Simulation summary

acetylacetone (enol) adsorbed on dried amorphous SiO2, with strained, exposed Si and 1.4 free OH per nm², associative (non-dissociative) adsorption at 0.69 nm⁻² by ωB97M-V//r2SCAN+rVV10 (remark: the same calculation in r2SCAN+rVV10 missed its lab check; one small patch, and a learned potential made the glass; the surface is metastable, as it has a lower form; at best metastable, as a reacted form is lower in r2SCAN+rVV10) => adsorption energy (negative if bound) -1.81 eV